a-InGaZnO₄ (low density, 5.24 g/cc), In atom (bonded to 5 O at 2.07 to 2.24 Å), pristine structure from quench run 6; r2SCAN with semicore states (remark: such values missed their lab check, which had only other elements; a learned potential made the glass); quadrupole coupling C_Q of ¹¹⁵In: 81 MHz
Si₂ON₂ (disilicon dinitride oxide) (space group Cmc2₁), Ptᵢ center; HSE06 (remark: a lower state may be missing; a further charge may be stable; this method missed its lab check); highest stable charge: 2 e
(101)-oriented alpha-cristobalite SiO₂ with 4.9 Q3 Si-OH surface sites per nm², band of the symmetric Si-Cl stretch of Cl bonded to Si (mixed with the skeletal bend at Si bonded to C, two Cl and O; one mode per cell) at the reacting site after the step O-H* + Si(nPr)Cl3 → O-Si(nPr)Cl2* + HCl, cell area 1.6 nm²; PBEsol (remark: such values missed their lab check in r2SCAN+rVV10; the product may have lower forms); harmonic wavenumber: 488 cm-1
bare W(110) slab, reaction [S]* + Mo(C6H6)2 → [S]Mo(C6H6)* + C6H6 at a full inhibitor layer of butanethiol (bound by BuSH → C4H9* + S* + ½ H2; 2.7 per nm²), 1.48 nm² supercell; optB88-vdW//r2SCAN+rVV10 (remark: not checked against measurements; an unconfirmed saddle); activation barrier (from the adsorbed state): 2.38 eV
amorphous HfO₂ surface bearing 6.7 OH groups per nm², reaction O-[C3H9Si]* + Hf(NEtMe)4 → O-Hf(NEtMe)3* + [C3H9Si]NEtMe (Hf(NEtMe)4 = tetrakis(ethylmethylamido)hafnium) at a full inhibitor layer of (dimethylamino)trimethylsilane (bound by SiMe3(NMe2) + H* → SiC3H9* + C2H7N; 2.5 per nm²), less one molecule per cell,, 1.19 nm² supercell; rev-vdW-DF2//r2SCAN+rVV10 (remark: not checked against measurements; one patch of a glass that a learned potential made; other bonds change too); transition-state energy (relative to the separated reactants): 0.35 eV; reaction energy (from the separated reactants to the adsorbed products): -1.17 eV; reaction energy (from the separated reactants to the separated products): -0.67 eV
beta-trisilicon tetranitride (space group P6₃/m), Au_Si center, M_tot = 0 μ_B at q = -1, M_tot = 1 μ_B at q = -2, metastable state at q = -2; HSE06 (remark: the spin is unsure; such values missed their lab check); relaxation energy (charge -1, from the geometry of charge -2): 0.63 eV; Huang Rhys factor (charge -1, from the geometry of charge -2): 13; effective phonon energy (charge -1, along the -1/-2 configuration coordinate): 38 meV; relaxation energy (charge -2, from the geometry of charge -1): 0.62 eV; Huang Rhys factor (charge -2, from the geometry of charge -1): 13; effective phonon energy (charge -2, along the -1/-2 configuration coordinate): 37 meV
[Ta(CHO₂)(OH)₄(H₂O)](aq), distorted octahedral, singlet, ligand bound by 1 carboxyl O; ligand, in any protonation state: formate; B3LYP-D4/C-PCM with no outer waters; O-H bond length of the most positive H: 0.971 Å; zero-point energy: 261.3 kJ/mol; coordination number of Ta: 6
the reaction CH3NCH* → CH3NC* + H* on Mo(321); optB88-vdW//rev-vdW-DF2 (remark: not checked against measurements); reaction energy (each species adsorbed separately): -0.44 eV
Pt/Pt(111), single adatom; transition-state theory on r2SCAN+rVV10 (remark: this method missed its lab check on barriers; the program warned about an electronic state); rate per path of hopping in the easiest direction (25 °C): 1e+06 s⁻¹; rate per path of hopping in the easiest direction (100 °C): 1.9e+07 s⁻¹; rate per path of hopping in the easiest direction (250 °C): 5.4e+08 s⁻¹; rate per path of hopping in the easiest direction (400 °C): 3.5e+09 s⁻¹
CuInP₂S₆ monolayer (CuInP₂S₆-type), in a form with no polar shift, on the polar form's lattice; r2SCAN (remark: not checked against measurements); energy relative to the polar form: 307.36 meV per 10-atom cell
gas-phase dissociative ionization e⁻ + Ru(allyl)I(CO)3 → Ru(allyl)(CO)3 + I⁺ + 2 e⁻; B2GP-PLYP-D3(BJ)//ωB97X-D3(BJ) (remark: not checked against measurements; includes a large, rough spin-orbit shift); thermochemical threshold energy at 0 K: 12.81 eV
O in place of one Ru atom in the top plane of the Ru(10-10) surface, O relaxes off the site; r2SCAN+rVV10 on rescaled rev-vdW-DF2 geometries (remark: the same calculation in rev-vdW-DF2 missed its lab check on pure metals; metastable, as the impurity lies lower away from the site); substitution energy (O taken from gaseous H2O minus H2, Ru returned to solid Ru): 0.79 eV; segregation energy (from the like site 4.6 Å deep, negative if this site is favored): -3.01 eV
reactant complex of the gas-phase reaction Hf(CH3O)(MeCp)2(CH3) + SiH3OH → Hf(OSiH3)(MeCp)2(CH3) + CH3OH, singlet; second reactant: a molecular model of a lone silanol, in its smallest model; surface modeled: silica; PW6B95-D3(BJ)//ωB97X-D3(BJ) (remark: not checked against measurements); enthalpy at 298 K relative to the separated reactants: -35.4 kJ/mol
oxidation in water of the germanium–hydrogen bond of GeH(GeH₃)₂-H, a cluster representing germanium, by H₂O₂, no further explicit waters, etchant at 1 mol/L, one-step oxidation; ωB97M-V/C-PCM//B3LYP-D4 (remark: this method missed its lab check); Gibbs energy of the reactant complex relative to the separated reactants (25 °C): 34.2 kJ/mol; Gibbs energy of the product complex relative to the separated reactants (25 °C): -328.7 kJ/mol
vacancy-compensated Mg-doped Pca2₁ ZrO₂, Mg on 3.12% of cation sites and vacancies on 1.56% of O sites, single-domain (111) epitaxial film at +1% in-plane biaxial strain, single Zr₃₁MgO₆₃ SQS, 1 ∥ long axis, 3 ∥ polarization defined relative to the fluorite phase; r2SCAN+rVV10 (remark: not checked against measurements); piezoelectric constant d33,f of a clamped film (along its normal): -1.01 pm/V
NiAs-type CuSn; PBEsol (remark: not checked against measurements); electron-phonon coupling constant λ: 0.320; transport electron-phonon coupling constant λ_tr (along a): 0.317; transport electron-phonon coupling constant λ_tr (along c): 0.336; logarithmic average phonon energy ω_log: 11.2 meV
H₂O on the N/Ti-terminated (100) surface of TiN; r2SCAN+rVV10//rev-vdW-DF2 (remark: the same calculation in rev-vdW-DF2 missed its lab check); adsorption energy (negative if bound): -0.72 eV
beta-carborundum, Ga_C center, defects of charge -1, ignoring scattering from mobile carriers; r2SCAN + T-matrix and Boltzmann transport (remark: this method missed its lab check on dopants that give free carriers; the defect's scattering is probably a little low; may not be converged in the phonon mesh; rough, as it's largely extrapolated to long waves); lattice thermal conductivity at 300 K (1e21 defects/cm³): 85.2 W/(m K)
wurtzite Al0.75Sc0.25N with Y on 16.7% of the cation sites, (0001) film at +2% biaxial strain, one quasi-random Al28Sc12Y8N48 cell; r2SCAN+rVV10; mean Bader charge of Al: 2.48 e; mean Bader charge of Y: 1.98 e; mean Bader charge of Sc: 1.89 e; mean Bader charge of N: -2.25 e
F diffusion away from the bulk at the Al-terminated RuAl(100) surface, 1.4 F/nm², subsurface (≤ 2.15 Å deep) → surface, most stable site of each; rev-vdW-DF2 (remark: not checked against measurements; only for the fall into a nearer minimum, so the whole way out may be far slower; the saddle leads to a state with a displaced host atom); rate prefactor (300 °C): 3.4e+12 s⁻¹
amorphous phase of In-Ga-Zn-O with 1:3:6 cation stoichiometry, O atom (bonded to 1 In and 2 Ga at 1.88 to 2.13 Å), pristine structure from quench run 1; LAK on r2SCAN geometries (remark: such values missed their lab check; a learned potential made the glass); quadrupole coupling C_Q of ¹⁷O: 4.96 MHz
aqueous conversion of [RuO(HO2)2(O2)(H2O)] (trigonal bipyramidal, triplet, ligand bound by 3 O, protonated at O ×2) to [RuO(HO2)2(O2)] (trigonal bipyramidal, singlet, ligand bound by 4 O, protonated at O ×2), balanced by liquid water; ligand, in any protonation state: peroxide; r2SCAN-D4/SMD//B3LYP-D4 with no outer waters (remark: not checked against measurements; a ligand is largely a radical, so the oxidation state is only formal); standard Gibbs energy change at 25 °C: -30.8 kJ/mol
gaseous Sc(SH), name: (sulfanyl)scandium; ωB97M-V//ωB97X-D3(BJ) (remark: a ground state's spin is unsure; spin-contaminated); Sc 4s share of the orbital emptied by vertical ionization: 66 %; Sc 3d share of the orbital emptied by vertical ionization: 22 %; share of the orbital emptied by vertical ionization that lies outside the free atoms' occupied shells: 11 %; root-mean-square radius of the orbital emptied by vertical ionization: 1.9 Å
amorphous Ga-Zn oxide (Ga:Zn = 1:5), interstitial H (charge 0; as H on metal; nearest metals Zn at 1.7 Å, Zn at 1.7 Å, Zn at 2.4 Å, Ga at 3.0 Å and Ga at 3.3 Å); HSE06 on r2SCAN geometries (remark: not checked against measurements; a learned potential made the glass; this form is never the stable one in HSE06); standard deviation of the whole ESR pattern from In, Ga and H hyperfine splittings: 12.4 mT; standard deviation of the whole ESR pattern from In, Ga and H hyperfine splittings (without the nucleus that adds most): 1.3 mT; participation ratio of the spin (as a share of a cell of about 150 atoms): 0.052